First-principles data

GaBP2 (space group P-6m2) by rev-vdW-DF2 -> a-axis lattice constant 3.617 Å, unit-cell edge length c 7.215 Å, density ρ 2.894 g/cm^3, average nearest-neighbor distance 2.088 Å